Simulation summary

Task: estimate the ωB97X-D3(BJ) result for gaseous AsH(CF3)⁻ (singlet, anion of: hydrido(trifluoromethyl)arsenic).
Answer: net atomic charge of arsenic in the Hirshfeld scheme -0.52 e, net atomic charge of hydrogen in the Hirshfeld scheme -0.08 e and sum of Hirshfeld atomic charges over the CF3 group -0.39 e

Task: estimate the ωB97X-D3(BJ) result for gaseous AsH2(SiH3) (name: (silyl)arsine).
Answer: net atomic charge of arsenic in the Hirshfeld scheme 0.00 e, stockholder (Hirshfeld) charge on each H atom attached solely to the central As -0.01 e and net Hirshfeld charge of the SiH3 fragment 0.01 e

Task: estimate the ωB97X-D3(BJ) result for gaseous AsH2(NMe2)⁻ (doublet, anion of: (dimethylamino)arsine) (remark: the ion is at best metastable).
Answer: net atomic charge of arsenic in the Hirshfeld scheme -0.30 e, stockholder (Hirshfeld) charge on each H atom attached solely to the central As -0.06 e, q_Hirshfeld(NMe2) -0.57 e, Hirshfeld spin density on As 0.62, Hirshfeld atomic spin population of each lone hydrogen atom on the central arsenic 0.02 and Hirshfeld spin on the dimethylamide ligand 0.34

Q: What does ωB97X-D3(BJ) give for gaseous As(NCO)3⁻ (doublet, anion of: tris(isocyanato)arsine)?
A: The net atomic charge of arsenic in the Hirshfeld scheme is 0.35 e, the least positive Hirshfeld charge on one isocyanato ligand is -0.56 e, the most positive Hirshfeld charge on one isocyanato ligand is -0.29 e, the Hirshfeld spin density on As is 0.75, the lowest Hirshfeld spin population on one isocyanato ligand is 0.06 and the highest Hirshfeld spin population on one isocyanato ligand is 0.11.

Q: What does ωB97X-D3(BJ) give for gaseous AsH2(SH) (name: (sulfanyl)arsine)?
A: The net atomic charge of arsenic in the Hirshfeld scheme is 0.12 e, the stockholder (Hirshfeld) charge on each H atom attached solely to the central As is -0.01 e and the net Hirshfeld charge on the hydrosulfide ligand is -0.09 e.

Task: estimate the ωB97X-D3(BJ) result for gaseous AsMe⁻ (doublet, anion of: methylarsenic).
Answer: net atomic charge of arsenic in the Hirshfeld scheme -0.72 e, q_Hirshfeld(CH₃) -0.28 e, Hirshfeld spin density on As 0.92 and Hirshfeld-partitioned spin population of the methyl fragment 0.08

Task: estimate the ωB97X-D3(BJ) result for gaseous AsH(NH2)⁺ (singlet, cation of: amidohydridoarsenic).
Answer: net atomic charge of arsenic in the Hirshfeld scheme 0.69 e, partial charge (Hirshfeld) of the lone H on central As 0.05 e and net charge on the amido ligand from Hirshfeld population analysis 0.26 e

Task: estimate the ωB97X-D3(BJ) result for gaseous AsFCl⁻ (singlet, anion of: chlorofluoroarsenic).
Answer: net atomic charge of arsenic in the Hirshfeld scheme -0.33 e, net atomic charge of fluorine in the Hirshfeld scheme -0.31 e and net atomic charge of chlorine in the Hirshfeld scheme -0.36 e

Q: What does ωB97X-D3(BJ) give for gaseous As(SH)2⁻ (singlet, anion of: bis(sulfanyl)arsenic)?
A: The net atomic charge of arsenic in the Hirshfeld scheme is -0.38 e and the stockholder (Hirshfeld) charge on each SH fragment is -0.31 e.

Task: estimate the ωB97X-D3(BJ) result for gaseous AsO2(OH) (name: hydroxodioxoarsenic).
Answer: net atomic charge of arsenic in the Hirshfeld scheme 0.74 e, least positive Hirshfeld partial charge on a single terminal oxygen at the arsenic center -0.36 e, highest Hirshfeld charge on a terminal O atom bonded to the central As -0.34 e and Hirshfeld charge on the hydroxyl group -0.03 e

Q: What does ωB97X-D3(BJ) give for gaseous AsH2(NHMe)⁺ (doublet, cation of: (methylamino)arsine)?
A: The net atomic charge of arsenic in the Hirshfeld scheme is 0.47 e, the stockholder (Hirshfeld) charge on each H atom attached solely to the central As is 0.06 e, the Hirshfeld charge on the methylamido ligand is 0.41 e, the Hirshfeld spin density on As is 0.29, the Hirshfeld atomic spin population of each lone hydrogen atom on the central arsenic is 0.05 and the Hirshfeld spin population on the methylamido ligand is 0.62.

Q: What does ωB97X-D3(BJ) give for gaseous As(OEt)2⁻ (singlet, anion of: diethoxoarsenic)?
A: The net atomic charge of arsenic in the Hirshfeld scheme is -0.23 e and the Hirshfeld charge on each ethoxo ligand is -0.39 e.

Task: estimate the ωB97X-D3(BJ) result for gaseous AsI3 (name: arsenic triiodide).
Answer: net atomic charge of arsenic in the Hirshfeld scheme 0.19 e and Hirshfeld charge on each I atom -0.07 e

Task: estimate the ωB97X-D3(BJ) result for gaseous AsH2 (name: arsenic dihydride).
Answer: net atomic charge of arsenic in the Hirshfeld scheme 0.05 e, Hirshfeld charge on each H atom -0.02 e, Hirshfeld spin density on As 0.95 and Hirshfeld spin population ρ_spin of each H 0.03

Task: estimate the ωB97X-D3(BJ) result for gaseous AsOF (name: fluorooxoarsenic).
Answer: net atomic charge of arsenic in the Hirshfeld scheme 0.56 e, net atomic charge of oxygen in the Hirshfeld scheme -0.35 e and net atomic charge of fluorine in the Hirshfeld scheme -0.21 e

Q: What does ωB97X-D3(BJ) give for gaseous AsI2⁺ (singlet, cation of: arsenic diiodide)?
A: The net atomic charge of arsenic in the Hirshfeld scheme is 0.46 e and the Hirshfeld charge on each I atom is 0.27 e.